When an Y dopant on a Zr site next to a missing O atom (YZr–VO) in monoclinic ZrO2 (#14) (charge 0, spin 1/2, on the O site with 3 Zr at a mean 2.09 Å, about C1 symmetry, nucleus: Zr with 6 O at 2.04 to 2.26 Å, with the most spin) is calculated with r2SCAN on HSE06 geometries, the Voronoi spin population of the atom is 0.306 electrons.
When a Ga antisite on the As site next to a N dopant on an As site (GaAs–NAs) in zinc-blende GaAs (#216) (charge +1, spin 1/2, about C1 symmetry, nucleus: As with 4 Ga at 2.44 to 2.46 Å, 4.06 Å from the atom with the most spin) is calculated with DD-PBE0 on HSE06 geometries, the Voronoi spin population of the atom is 0.034 electrons.
When a W dopant on a Hf site next to H at an interstitial site (W(Hf)–H(i)) in HfZrO4 (#7) (polar orthorhombic phase, Hf and Zr in alternate (001) planes, charge +1, spin 1, about C1 symmetry, nucleus: Hf with 7 O at 2.04 to 2.26 Å, 3.48 Å from the atom with the most spin) is calculated with r2SCAN on HSE06 geometries, the Voronoi spin population of the atom is 0.005 electrons.
We ran hybrid DFT (HSE06) on substitutional S next to Ni at an interstitial site (S(Si)–Ni(i)) in diamond cubic Si (#227) (charge +1, spin 1/2, about C1 symmetry, nucleus: Si with 4 Si at 2.34 to 2.35 Å, 5.23 Å from the atom with the most spin) and found that its Voronoi spin population of the atom is 0.017 electrons, its net s-electron spin within the atom's projector augmented-wave sphere is 0.002 electrons, its l = 1 component of the spin population in the atom's PAW sphere is 0.003 electrons and its atomic d spin population ρd (PAW sphere) is 0.001 electrons.
We ran hybrid DFT (HSE06) on a Sc dopant on a Hf site next to a Ta dopant on a Hf site (ScHf–TaHf) in ferroelectric orthorhombic HfO2 (charge -1, spin 1/2, about C1 symmetry, nucleus: Hf with 7 O at 2.03 to 2.26 Å, 3.41 Å from the atom with the most spin) (remark: the electron may be partly the host's own) and found that its Voronoi spin population of the atom is 0.007 electrons and its atomic d spin population ρd (PAW sphere) is 0.006 electrons.
We ran PBEsol on HSE06 geometries on an Y dopant on a Hf site next to a missing O atom (YHf–VO) in HfSiO4 (#141) (charge 0, spin 1/2, about Cs symmetry, nucleus: Y with 7 O at 2.17 to 2.36 Å, part of the defect, 3.66 Å from the atom with the most spin) (remark: this charge is never the stable one) and found that its Voronoi spin population of the atom is 0.068 electrons.
We ran DD-PBE0 on HSE06 geometries on C on Si's site next to Mg on Si's site in 4H-SiC (P63mc) (4H polytype, charge +1, spin 3/2, on the hexagonal site of Si and the quasi-cubic site of Si, about Cs symmetry, nucleus: Si with 4 C at 1.87 to 1.88 Å, 1.87 Å from the atom with the most spin) and found that its Voronoi spin population of the atom is 0.008 electrons.
When a C dopant on an Al site next to a F dopant on an O site (CAl–FO) in α-Al2O3 (#167) (charge +3, spin 1/2, about C1 symmetry, nucleus: Al with 6 O at 1.83 to 2.00 Å, 1.88 Å from the atom with the most spin) is calculated with r2SCAN on HSE06 geometries, the Voronoi spin population of the atom is -0.008 electrons.